Task: estimate the result of a mean-field microkinetic model on r2SCAN+rVV10//rev-vdW-DF2 (worse than guessing on published processes) for thermal ALD of Pt on Pt(111) using Pt(CH3)2(CO)2 and N2O (doses: 10 Pa for 2 s then 100 Pa for 10 s, with 5 s purges) (remark: this model missed its lab check; the model has no sink for the precursor's carbon, so any that stays limits growth; saturation is unsure, as dense layers rebuild the surface; self-limited growth, with solid C favoured; not yet steady).
Answer: net number of Pt atoms deposited per unit area per cycle at 200 °C 0.47 atoms/nm²